First-principles data

Ga4TeSe2S [P3m1] was studied in PBE+D3, where its direction-averaged hole mass mh (harmonic mean) equals 0.261 m_e.
Within DFT-r2SCAN, Ag3SBr [R32, No. 155] is found to have a direction-averaged hole mass mh (harmonic mean) of 1.273 m_e and an energy per atom referenced to the R3 structure of 10.02 meV/atom.
Within rev-vdW-DF2, SnGe3I8 [P-6m2, No. 187] is found to have a direction-averaged hole mass mh (harmonic mean) of 1.126 m_e.
SnTi3Se8 [P-4, No. 81] was studied in DFT-PBEsol, where its direction-averaged hole mass mh (harmonic mean) equals 1.230 m_e.
Within rev-vdW-DF2, SnGe4STe4 [R3m, No. 160] (remark: doubtful) is found to have a direction-averaged hole mass mh (harmonic mean) of 0.185 m_e.
Ba3SrNb2O9 [P6_3/mmc, No. 194] was studied in WC, where its direction-averaged hole mass mh (harmonic mean) equals 2.401 m_e.
Within DFT-PBEsol, Tl2SnCl6 [Fm-3m] (remark: doubtful) is found to have a direction-averaged hole mass mh (harmonic mean) of 1.440 m_e.
MoSeTe [P-3m1, No. 164] (ε_biax = +2.4% in the (0001) plane) was studied in DFT (LDA), where its direction-averaged hole mass mh (harmonic mean) equals 0.879 m_e.
Within DFT-PBEsol, YScAl2O6 [R3, No. 146] (remark: doubtful) is found to have a direction-averaged hole mass mh (harmonic mean) of 1.792 m_e.
Mg6S4SeTe [P3m1, No. 156] was studied in DFT-PBEsol, where its direction-averaged hole mass mh (harmonic mean) equals 0.448 m_e.
Within DFT-PBEsol, weberite-type Y3TaO7 [C222_1, No. 20] (+1% uniaxial strain parallel to [010]) is found to have a direction-averaged hole mass mh (harmonic mean) of 1.832 m_e, an E(ε) − E(0) of 0.906 meV/atom and a uniaxial stress (tension positive) of 2.400 GPa.
Within DFT-r2SCAN, GaAl6N7 [R3m, No. 160] is found to have a direction-averaged hole mass mh (harmonic mean) of 0.731 m_e.